Calculated properties

With rev-vdW-DF2, we obtain for the band of the antisymmetric W-O stretch of O bonded to three W (2 modes per cell) at the reacting site after the step MoO2Cl2 → MoOCl2* + O* on clean (110) surface of tungsten (cell area 1.1 nm²) (remark: such values missed their lab check in r2SCAN+rVV10; the product may have lower forms) an intensity-weighted mean harmonic frequency of 372 1/cm.

With r²SCAN+rVV10, we obtain for Bi_3 cluster on clean Si-Co-Si-trilayer-terminated CoSi2(111) (most stable horizontal arrangement) a shortest Bi-Bi distance in the cluster of 3.20 Å, a shortest bond length to surface Co of 2.66 Å, a cluster charge by Bader (QTAIM) partitioning of 0.63 e, a ms of the cluster (Hirshfeld, net) of 0.0 μB and a cluster–support adhesion energy, E_adh (gas-phase cluster fixed in the adsorbed geometry as reference, positive for binding) of 6.94 eV.

With r2SCAN, we obtain for Si on P's site at the In core of the 90° Shockley partial in InP (F-43m) (Burgers vector 1/6⟨112⟩, line along ⟨110⟩, glide plane (111), core structure: glide set, with the double-period reconstruction, one defect per 16.7 Å of line) (remark: this method missed its lab check in Si; includes the potential of a charged line, which depends on the cell) a defect–dislocation binding energy (>0 attractive), Fermi level 64% up the band gap, core charge +1, bulk charge -1 of 0.59 eV and a defect–dislocation binding energy for q = -1, positive for attraction of 0.26 eV.

With G0W0@ωB97X-D3(BJ)//ωB97X-D3(BJ), we obtain for gaseous CHF2Br (name: bromodifluoromethane) a binding energy of occupied level 7 counted down from the HOMO, degenerate levels counted once of 18.6 eV and a binding energy of occupied level 8 counted down from the HOMO, degenerate levels counted once of 19.8 eV.